Computed values

compound	space group	case	method	remark	result
monoclinic Zr5Ru	C2/m, #12	(1 0 0) facet, 20.5 Å thick film	r2SCAN meta-GGA	-	surface energy 1.6 J/m²
trigonal TaSnS2Se2	P-3m1, #164	sulfur-site nitrogen, substitution level 1/8	r2SCAN+D3(BJ)	-	lattice parameter a 3.548 Å; c 11.85 Å; average nearest-neighbor distance at the 3-coordinate dopant site 2.131 Å; atomic volume change ΔΩ/Ω_0 -4.070 %
tetragonal BaPt2Zn2	I4/mmm, #139	(1 0 0) facet, 8.6 Å thick film	r2SCAN meta-GGA	-	density of states N(E) averaged over approximately E_F ± 0.2 eV 0.410 states/eV per atom
tetragonal MgGeP2	I-42d, #122	magnesium-site tungsten, dopant: W, 25%	r2SCAN+SOC	-	calculated highest occupied to lowest unoccupied eigenvalue gap 0.000 eV
SrPtZn	-	(10-10)-oriented film, approximately 12 Å thick, indexed in the unit cell of the ordered structure	r2SCAN meta-GGA	-	density of states N(E) averaged over approximately E_F ± 0.2 eV 0.297 states/eV per atom
rhombohedral Fe2O3	R-3c, #167	iron-site tellurium, substitution level 1/16	PBEsol+U	-	density of states N(E) averaged over approximately E_F ± 0.4 eV 0.264 states/eV per atom; spin polarization near the Fermi level -99.93 %; net spin magnetic moment per cell 72 μB; largest atomic spin magnetic moment 4.398 μB
Ag2AlBSe4	I-4	(100) surface, 5.8 Å film	r2SCAN meta-GGA	-	calculated direct band gap 2.003 eV
cubic RhPdAgIn	F-43m, #216	palladium-site lithium, substitution level 1/8	vdW-DF3-opt2	-	density of states N(E) averaged over approximately E_F ± 0.4 eV 0.345 states/eV per atom
triclinic Sc7BiTe2Se2	P1, #1	long dopant–dopant distance	HSE06 hybrid DFT	-	density of states N(E) averaged over approximately E_F ± 0.4 eV 0.611 states/eV per atom
tetragonal MgY2Ga2	P4/mbm, #127	(1 0 0) facet, 7.3 Å thick film	HISS+SOC	doubtful	density of states N(E) averaged over approximately E_F ± 0.2 eV 0.682 states/eV per atom
monoclinic Zr2GaS4	P2/m, #10	-	PET-OMat-S (machine-learned potential)	-	V/N 24 Å³/atom
PdGaO2	P63/mmc	neutral H interstitial, 32-atom cell	MS-PBEl	-	density of states N(E) averaged over approximately E_F ± 0.4 eV 0.139 states/eV per atom
MgPd2Ga	P63/mmc	neutral Pd-on-Ga antisite, 32-atom cell, from the pure elements	r2SCAN meta-GGA	-	defect formation enthalpy ΔH_f 1.3 eV
monoclinic Ti4CrCN4	C2/m, #12	neutral carbon-on-nitrogen antisite (next to 2 Cr and 4 Ti), periodic cell with 30 atoms	DFT (PBEsol)	not the ground state	mean radial displacement of the defect's first coordination shell (positive outward) -0.031 Å; maximum host-atom displacement 0.077 Å
Ga3AlN4	I-42m	neutral Ga vacancy (site 2 of 2), 32-atom cell, from the pure elements	HSE06 hybrid DFT	doubtful: it includes the strain energy of another functional's geometry	defect formation enthalpy ΔH_f 8.1 eV
rhombohedral LiNaPb2Cl6	R3, #146	-	PET-OMat-S+D3(BJ) (machine-learned potential)	-	V/N 26 Å³/atom
tetragonal U2W	I4/mmm, #139	(1 0 0) facet, 8.5 Å thick film	DFT (PBEsol)	-	density of states N(E) averaged over approximately E_F ± 0.2 eV 2.350 states/eV per atom
tetragonal PtSn4	P4/nbm, #125	(1 0 0) facet, 9.7 Å thick film	r2SCAN meta-GGA	-	surface energy 0.6 J/m²
CrPd3Au2	P2/m	Pt substituting for Pd (next to 6 Au, 2 Cr and 4 Pd), 1 in 12	DFT (PBEsol)	-	density of states N(E) averaged over approximately E_F ± 0.4 eV 0.895 states/eV per atom; net spin magnetic moment per cell 0.000 μB; largest atomic spin magnetic moment 3.185 μB
tetragonal LaZnAl2Si	I4mm, #107	lanthanum-site hafnium, substitution level 1/9	MACE-MPA-0 (machine-learned potential)	-	substitution energy E_sub 2.1 eV
orthorhombic NbRh	Pmma, #51	rhodium-site platinum (site 2 of 2), substitution level 1/12	r2SCAN meta-GGA	-	density of states N(E) averaged over approximately E_F ± 0.4 eV 0.821 states/eV per atom
trigonal AgCuAl4	P3m1, #156	(11-20) facet, 4.2 Å thick film	r2SCAN+rVV10	doubtful: the cells may differ in a second way, such as a distortion that only some of them made, so their differences needn't come from the stated change	density of states N(E) averaged over approximately E_F ± 0.2 eV 0.434 states/eV per atom
rhombohedral LaPd4ZnAl2	R-3m, #166	zinc-site indium, substitution level 1/4	r2SCAN meta-GGA	-	density of states N(E) averaged over approximately E_F ± 0.4 eV 0.435 states/eV per atom
monoclinic K3BAs2	C2/c, #15	(1 1 0) facet, 19.0 Å thick film	HSE06 hybrid DFT	-	calculated E_g 1.8 eV